{"formula": "LiZnN", "sg": "F-43m", "xc": "r2SCAN", "peak center of the strongest Raman line [cm⁻¹]": 482, "area percentage of the strongest Raman peak": 87, "absolute Raman efficiency of the dominant peak [×10⁻⁹ per cm per sr]": 1300, "Raman efficiency summed over all modes [×10⁻⁹ per cm per sr]": 1400, "mean optical dielectric constant": 6.44}
{"formula": "GaAl3P4", "sg": "P-43m", "xc": "r2SCAN", "peak center of the strongest Raman line [cm⁻¹]": 323, "area percentage of the strongest Raman peak": 38, "absolute Raman efficiency of the dominant peak [×10⁻⁹ per cm per sr]": 250, "Raman efficiency summed over all modes [×10⁻⁹ per cm per sr]": 650, "mean optical dielectric constant": 7.83}
{"formula": "AgZn2InS4", "sg": "#121", "xc": "r2SCAN", "peak center of the strongest Raman line [cm⁻¹]": 325, "area percentage of the strongest Raman peak": 33, "absolute Raman efficiency of the dominant peak [×10⁻⁹ per cm per sr]": 1000, "Raman efficiency summed over all modes [×10⁻⁹ per cm per sr]": 3000, "mean optical dielectric constant": 5.99}
{"formula": "Er3CuSnS7", "sg": "#173", "xc": "r2SCAN", "peak center of the strongest Raman line [cm⁻¹]": 350, "area percentage of the strongest Raman peak": 53, "absolute Raman efficiency of the dominant peak [×10⁻⁹ per cm per sr]": 3700, "Raman efficiency summed over all modes [×10⁻⁹ per cm per sr]": 6900, "mean optical dielectric constant": 7.15}
{"formula": "AsOF", "sg": "#4", "xc": "r²SCAN+rVV10 and r²SCAN", "peak center of the strongest Raman line [cm⁻¹]": 501, "area percentage of the strongest Raman peak": 32, "absolute Raman efficiency of the dominant peak [×10⁻⁹ per cm per sr]": 140, "Raman efficiency summed over all modes [×10⁻⁹ per cm per sr]": 440, "mean optical dielectric constant": 2.88}
{"formula": "BaLa2O4", "sg": "#62", "xc": "r2SCAN", "peak center of the strongest Raman line [cm⁻¹]": 321, "area percentage of the strongest Raman peak": 11, "absolute Raman efficiency of the dominant peak [×10⁻⁹ per cm per sr]": 61, "Raman efficiency summed over all modes [×10⁻⁹ per cm per sr]": 540, "mean optical dielectric constant": 4.22}
{"formula": "wurtzite-derived Mg2PN3", "xc": "r2SCAN", "peak center of the strongest Raman line [cm⁻¹]": 1002, "area percentage of the strongest Raman peak": 42, "absolute Raman efficiency of the dominant peak [×10⁻⁹ per cm per sr]": 43, "Raman efficiency summed over all modes [×10⁻⁹ per cm per sr]": 100, "mean optical dielectric constant": 3.97}
{"formula": "zinc metasilicate ilmenite", "xc": "r2SCAN", "peak center of the strongest Raman line [cm⁻¹]": 348, "area percentage of the strongest Raman peak": 20, "absolute Raman efficiency of the dominant peak [×10⁻⁹ per cm per sr]": 9.0, "Raman efficiency summed over all modes [×10⁻⁹ per cm per sr]": 46, "mean optical dielectric constant": 3.54}
{"formula": "Ca3Si2O7", "sg": "Ima2", "xc": "r2SCAN", "peak center of the strongest Raman line [cm⁻¹]": 666, "area percentage of the strongest Raman peak": 12, "absolute Raman efficiency of the dominant peak [×10⁻⁹ per cm per sr]": 11, "Raman efficiency summed over all modes [×10⁻⁹ per cm per sr]": 91, "mean optical dielectric constant": 2.81}
{"formula": "Mg2SnSiP4", "sg": "I-4", "xc": "r2SCAN", "peak center of the strongest Raman line [cm⁻¹]": 303, "area percentage of the strongest Raman peak": 32, "absolute Raman efficiency of the dominant peak [×10⁻⁹ per cm per sr]": 1400, "Raman efficiency summed over all modes [×10⁻⁹ per cm per sr]": 4300, "mean optical dielectric constant": 7.97}
{"formula": "zirconium fluoride (ZrF4)", "sg": "#84", "xc": "r2SCAN", "peak center of the strongest Raman line [cm⁻¹]": 501, "area percentage of the strongest Raman peak": 16, "absolute Raman efficiency of the dominant peak [×10⁻⁹ per cm per sr]": 13, "Raman efficiency summed over all modes [×10⁻⁹ per cm per sr]": 80, "mean optical dielectric constant": 2.71}
{"formula": "chalcopyrite magnesium germanium arsenide", "xc": "r2SCAN", "peak center of the strongest Raman line [cm⁻¹]": 110, "area percentage of the strongest Raman peak": 25, "absolute Raman efficiency of the dominant peak [×10⁻⁹ per cm per sr]": 2200, "Raman efficiency summed over all modes [×10⁻⁹ per cm per sr]": 8600, "mean optical dielectric constant": 10.03}
{"formula": "calcium zinc oxysulfide (CaZnOS)", "sg": "#186", "xc": "r2SCAN", "peak center of the strongest Raman line [cm⁻¹]": 117, "area percentage of the strongest Raman peak": 19, "absolute Raman efficiency of the dominant peak [×10⁻⁹ per cm per sr]": 43, "Raman efficiency summed over all modes [×10⁻⁹ per cm per sr]": 220, "mean optical dielectric constant": 4.44}
{"formula": "Ba5As2O2", "sg": "#46", "xc": "r²SCAN+rVV10 and r²SCAN", "peak center of the strongest Raman line [cm⁻¹]": 157, "area percentage of the strongest Raman peak": 22, "absolute Raman efficiency of the dominant peak [×10⁻⁹ per cm per sr]": 690, "Raman efficiency summed over all modes [×10⁻⁹ per cm per sr]": 3100, "mean optical dielectric constant": 6.56}
{"formula": "Ag2CdSiSeS3", "sg": "Cm", "xc": "r2SCAN", "peak center of the strongest Raman line [cm⁻¹]": 337, "area percentage of the strongest Raman peak": 20, "absolute Raman efficiency of the dominant peak [×10⁻⁹ per cm per sr]": 750, "Raman efficiency summed over all modes [×10⁻⁹ per cm per sr]": 3700, "mean optical dielectric constant": 6.16}
{"formula": "Ca2AsPO7", "sg": "Cm", "xc": "r2SCAN", "peak center of the strongest Raman line [cm⁻¹]": 840, "area percentage of the strongest Raman peak": 13, "absolute Raman efficiency of the dominant peak [×10⁻⁹ per cm per sr]": 27, "Raman efficiency summed over all modes [×10⁻⁹ per cm per sr]": 200, "mean optical dielectric constant": 2.77}
{"formula": "rhombohedral silver bismuth selenide", "sg": "#166", "xc": "r2SCAN", "peak center of the strongest Raman line [cm⁻¹]": 156, "area percentage of the strongest Raman peak": 57, "absolute Raman efficiency of the dominant peak [×10⁻⁹ per cm per sr]": 63000, "Raman efficiency summed over all modes [×10⁻⁹ per cm per sr]": 110000, "mean optical dielectric constant": 18.68}
{"formula": "PtOF2", "sg": "#29", "xc": "r²SCAN+rVV10 and r²SCAN", "peak center of the strongest Raman line [cm⁻¹]": 651, "area percentage of the strongest Raman peak": 21, "absolute Raman efficiency of the dominant peak [×10⁻⁹ per cm per sr]": 950, "Raman efficiency summed over all modes [×10⁻⁹ per cm per sr]": 4400, "mean optical dielectric constant": 5.63}
{"formula": "Hf3TiO8", "sg": "I-42m", "xc": "r2SCAN", "peak center of the strongest Raman line [cm⁻¹]": 318, "area percentage of the strongest Raman peak": 25, "absolute Raman efficiency of the dominant peak [×10⁻⁹ per cm per sr]": 270, "Raman efficiency summed over all modes [×10⁻⁹ per cm per sr]": 1100, "mean optical dielectric constant": 5.00}
{"formula": "Ba2LaInO5", "sg": "#36", "xc": "r2SCAN", "peak center of the strongest Raman line [cm⁻¹]": 523, "area percentage of the strongest Raman peak": 11, "absolute Raman efficiency of the dominant peak [×10⁻⁹ per cm per sr]": 38, "Raman efficiency summed over all modes [×10⁻⁹ per cm per sr]": 350, "mean optical dielectric constant": 4.15}
{"formula": "LaY15O24", "sg": "#5", "xc": "r2SCAN", "peak center of the strongest Raman line [cm⁻¹]": 367, "area percentage of the strongest Raman peak": 21, "absolute Raman efficiency of the dominant peak [×10⁻⁹ per cm per sr]": 46, "Raman efficiency summed over all modes [×10⁻⁹ per cm per sr]": 220, "mean optical dielectric constant": 3.77}
{"formula": "Y2Ti4O11", "sg": "#15", "xc": "r2SCAN", "peak center of the strongest Raman line [cm⁻¹]": 823, "area percentage of the strongest Raman peak": 15, "absolute Raman efficiency of the dominant peak [×10⁻⁹ per cm per sr]": 260, "Raman efficiency summed over all modes [×10⁻⁹ per cm per sr]": 1700, "mean optical dielectric constant": 4.90}
{"formula": "Ag4TiSe4", "sg": "#121", "xc": "r²SCAN+rVV10 and r²SCAN", "peak center of the strongest Raman line [cm⁻¹]": 229, "area percentage of the strongest Raman peak": 49, "absolute Raman efficiency of the dominant peak [×10⁻⁹ per cm per sr]": 6200, "Raman efficiency summed over all modes [×10⁻⁹ per cm per sr]": 13000, "mean optical dielectric constant": 7.85}
{"formula": "tungsten(VI) oxytetrachloride (WOCl4)", "sg": "#79", "xc": "r²SCAN+rVV10 and r²SCAN", "peak center of the strongest Raman line [cm⁻¹]": 820, "area percentage of the strongest Raman peak": 26, "absolute Raman efficiency of the dominant peak [×10⁻⁹ per cm per sr]": 1400, "Raman efficiency summed over all modes [×10⁻⁹ per cm per sr]": 5200, "mean optical dielectric constant": 4.14}